First-principles data

Compound & Symmetry & System & Method & Result \\
\hline
Gd$_2$Co$_2$B$_3$C & P1, No. 1 & at a pressure of 6 GPa & GGA-PBEsol & largest Gd–ligand distance in the first coordination shell 3.069 Å; dilatation ΔV/V -3.633 % \\
M-GdNbO$_4$ & - & uniaxially strained by +1% along [010] & GGA-PBEsol & largest Gd–ligand distance in the first coordination shell 2.448 Å; mean lateral strain ε$_{lat}$ -0.219 % \\